Task: estimate the HSE06 result for AuNb$_6$Ru in Pm-3, #200.
Answer: D(E) averaged from about 0.2 eV below to about 0.2 eV above E$_F$ 0.453 states/eV per atom, modulus of rigidity (Hill average) 94.42 GPa, modulus of elasticity (Hill average) 247.7 GPa, elastic stiffness c11 417.2 GPa, elastic stiffness c12 120.8 GPa and elastic stiffness c44 69.24 GPa

Q: What does LDA give for AlAs$_3$B$_3$P in Pm, #6?
A: The D(E) averaged from about 0.2 eV below to about 0.2 eV above E$_F$ is 0.027 states/eV per atom.

Task: estimate the r2SCAN+SOC result for La2AgC in R-3m (on the lattice of Y2AgC).
Answer: D(E) averaged from about 0.2 eV below to about 0.2 eV above E$_F$ 0.700 states/eV per atom and ⟨v$_F$⟩ 3.059 10⁵ m/s

Q: What does PBEsol give for F$_6$NO$_2$Pd in Cmmm, #65 (under 1.5 GPa)?
A: The D(E) averaged from about 0.2 eV below to about 0.2 eV above E$_F$ is 0.616 states/eV per atom, the spin polarization near the Fermi level is -58.30 % and the largest local spin magnetic moment μ$_{spin}$ is 0.348 Bohr magnetons.

Q: What does HSE06 give for Pt$_4$Si in I4/m, #87?
A: The D(E) averaged from about 0.2 eV below to about 0.2 eV above E$_F$ is 0.425 states/eV per atom, the elastic stiffness c11 is 321.4 GPa, the elastic stiffness c12 is 232.5 GPa, the elastic stiffness c13 is 124.4 GPa, the elastic stiffness c33 is 267.3 GPa and the elastic stiffness c44 is 6.37 GPa.

Task: estimate the r²SCAN result for GaSiSrZn$_2$ in I4mm, #107.
Answer: D(E) averaged from about 0.2 eV below to about 0.2 eV above E$_F$ 0.233 states/eV per atom

Q: What does r2SCAN+rVV10 give for Cu$_4$Mo in I4/m, #87 (fixed MoNi$_4$ cell)?
A: The D(E) averaged from about 0.2 eV below to about 0.2 eV above E$_F$ is 0.848 states/eV per atom.

Task: estimate the rev-vdW-DF2 result for MoNb$_2$W in Cmm2, #35.
Answer: D(E) averaged from about 0.2 eV below to about 0.2 eV above E$_F$ 0.650 states/eV per atom and ⟨v$_F$⟩ 6.234 10⁵ m/s